DFT results

| Formula | Space group | Case | Functional | Remark | Result |
|---|---|---|---|---|---|
| WMo3Se8 | P-6m2 | - | r2SCAN+rVV10 | - | average volume per atom 20.7 Å³ per atom |
| TiSiO4 | Cmmm | - | vdW-DF3-opt1 | - | calculated E_g 1.10 eV |
| orthorhombic Bi1 Se2 | Ibam, no. 72 | - | DFT-PBEsol | without LO-TO splitting | highest phonon wavenumber at q = 0 (without LO–TO splitting) 160 cm-1 |
| trigonal In1 Li1 S2 | P3̄m1, no. 164 | - | DFT-PBEsol | - | C33 89.73 GPa; C44 16.18 GPa; VRH Poisson's ratio 0.282; longitudinal wave velocity of the polycrystalline aggregate 4.616 km/s; transverse elastic wave velocity in the polycrystal 2.543 km/s; elastic Debye temperature θ_D 319.4 K |
| rhombohedral N5 P3 Pt4 | R3, no. 146 | - | DFT-r2SCAN | - | ΔE_f -0.09 eV atom⁻¹ |
| rhombohedral Ga1 O12 Sc6 Y1 | R3̄, no. 148 | - | HSE06+BSE | - | binding energy of the first direct exciton 0.813 eV; excitation energy of the lowest-lying bright excitonic state 5.422 eV; refractive index at 589 nm including excitonic effects 2.133 |
| triclinic Al7 Cu1 | P1̄, no. 2 | - | DFT-PBEsol | - | average volume per atom 15.5 Å³ per atom |
| orthorhombic As2 Ba1 Cd1 Sr1 | Cmc2₁, no. 36 | -3% biaxial strain in (001), no Poisson relaxation | optB86b-vdW | - | calculated E_g 0.59 eV |
| Ta3Ni | Pm-3n | - | r2SCAN+rVV10 | - | average volume per atom 16.1 Å³ per atom |
| hexagonal Ba1 Pt1 S1 | P6₃/mmc, no. 194 | - | DFT-PBEsol | - | bulk elastic modulus 81 GPa |
| tetragonal Cu1 Ni1 Ru1 | P4mm, no. 99 | - | HISS | doubtful | average volume per atom 13.0 Å³ per atom |
| B2 CoAl | Pm-3m | +3% biaxial strain in the (111) plane, other dimensions held | DFT-HSE06 | without LO-TO splitting | highest phonon wavenumber at q = 0 (without LO–TO splitting) 335 cm-1 |
| orthorhombic Co1 Nb4 | Fmmm, no. 69 | - | DFT-r2SCAN | - | average volume per atom 16.4 Å³ per atom |
| trigonal C2 Si1 Zr1 | P3m1, no. 156 | - | SOGGA11 | - | m_e* 0.28 m_e |
| monoclinic As2 Hg3 In3 P1 Se3 | Cm, no. 8 | +4.5% biaxial strain in (010), no Poisson relaxation | PET-MAD-S 1.6 (machine-learned potential) | - | lowest ω_opt(Γ) (< 0 if imaginary) 27.79 cm-1 |
| orthorhombic Ge1 Si3 V2 | Amm2, no. 38 | - | r2SCAN+rVV10 | - | ΔE_f -0.31 eV atom⁻¹ |